Compound, System, Functional, Remark, Result
Nb at the coincidence interface of Cu(111) with N-terminated TiN(111), "one solute atom per 0.66 nm², matched at 4:3 surface cells, rotated by 30°, TiN strained by -2.4% and -2.4%", GGA-PBEsol, "the same calculation in r2SCAN missed its lab check; an idealized interface, with no sites tried inside the TiN; may depend strongly on the coverage; the two sides sheared, so it depends on the coverage", Rice-Wang change in the work of separation per solute atom (negative if embrittling) (solute on the TiN fracture surface) -1.53 eV
"interfacial In in the Mo(110)/Ta-TaN(0001) coincidence interface (Ta-terminated TaN, WC structure type)", "area per solute 1.05 nm², supercell with 15:14 surface cells, rotation angle 0.4°, in-plane strains in TaN of 1.4% and -0.7%", GGA-PBEsol, "the same calculation in r2SCAN missed its lab check; an idealized interface, with no sites tried inside the TaN", Rice-Wang change in the work of separation per solute atom (negative if embrittling) (solute on the Mo fracture surface) -1.86 eV
F at the Σ13 (431)[-111] symmetric tilt grain boundary in fcc Cu, one solute atom per 0.98 nm², GGA-PBEsol, only its sign in r2SCAN was checked against measurements, Rice-Wang change in the work of separation per solute atom (negative if embrittling) (solute at its most stable site on either fracture surface) -1.58 eV
Bi at the Σ17 (530)[001] symmetric tilt grain boundary in bcc Mo, one solute atom per 0.87 nm², GGA-PBEsol, only its sign in r2SCAN was checked against measurements, Rice-Wang change in the work of separation per solute atom (negative if embrittling) (solute left where the cleavage finds it) -2.16 eV